Simulation summary

C49-titanium disilicide
functional: HSE06 hybrid DFT
density of states within about 0.2 eV of the Fermi level: 0.200 states/eV per atom

BiCuSr [No. 187]
functional: revTPSS
density of states within about 0.2 eV of the Fermi level: 0.297 states/eV per atom
mean Fermi velocity: 3.965 10⁵ m/s

Al3WNb2 [No. 166]
functional: DFT-LDA
density of states within about 0.2 eV of the Fermi level: 0.642 states/eV per atom

Zr2TiPtSi4 [Pm]
functional: rMS-RPBEl
remark: doubtful: the average over energy may be far from the value at the Fermi level itself, and can even change the other way
density of states within about 0.2 eV of the Fermi level: 0.395 states/eV per atom

Ca4TeSI2 [No. 10]
functional: r2SCAN+SOC
density of states within about 0.2 eV of the Fermi level: 0.441 states/eV per atom

ZnInMg5 [No. 123]
functional: r2SCAN meta-GGA
remark: doubtful: the k-mesh, or the interpolation on it, may be too coarse
density of states within about 0.2 eV of the Fermi level: 0.377 states/eV per atom

GaSr3O [No. 221]
functional: WC
density of states within about 0.2 eV of the Fermi level: 1.001 states/eV per atom

CrB-type YGe [Cmcm], -0.8% biaxial strain in the (001) plane
functional: rSCAN
density of states within about 0.2 eV of the Fermi level: 0.469 states/eV per atom
mean Fermi velocity: 4.856 10⁵ m/s
energy relative to the unstrained cell: 1.667 meV/atom
mean in-plane stress, positive in tension: -1.523 GPa

AgTi3 [No. 223], (001)-plane biaxial strain: -2%
functional: HSE06 hybrid DFT
density of states within about 0.2 eV of the Fermi level: 0.681 states/eV per atom
energy relative to the unstrained cell: 9.590 meV/atom
mean in-plane stress, positive in tension: -5.234 GPa

CaScCu2Si2 [P-3m1], on the lattice of CaScCu2Ge2
functional: DFT (PBEsol)
density of states within about 0.2 eV of the Fermi level: 0.381 states/eV per atom

PtSr4 [No. 10]
functional: PBEsol+SOC
density of states within about 0.2 eV of the Fermi level: 0.667 states/eV per atom

ScSi2 (scandium disilicide) [No. 63], in the ScGe2 lattice
functional: DFT (PBEsol)
density of states within about 0.2 eV of the Fermi level: 0.396 states/eV per atom

AlZr2Sc [No. 123]
functional: HSE06 hybrid DFT
density of states within about 0.2 eV of the Fermi level: 0.876 states/eV per atom
shear modulus (Hill average): 44.54 GPa
Young's modulus (Hill average): 114.6 GPa
elastic constant C11: 138.8 GPa
elastic constant C12: 72.83 GPa
elastic constant C13: 62.56 GPa

Ag2Au3Ba [No. 191]
functional: r2SCAN meta-GGA
density of states within about 0.2 eV of the Fermi level: 0.506 states/eV per atom

W2Ta2CN3 [No. 6]
functional: LDA (VWN)
density of states within about 0.2 eV of the Fermi level: 0.252 states/eV per atom

YCuIn5 [P4/mmm]
functional: DFT (PBEsol)
density of states within about 0.2 eV of the Fermi level: 0.422 states/eV per atom
shear modulus (Hill average): 21.44 GPa
Young's modulus (Hill average): 57.99 GPa
elastic constant C11: 98.84 GPa
elastic constant C12: 34.95 GPa
elastic constant C13: 58.69 GPa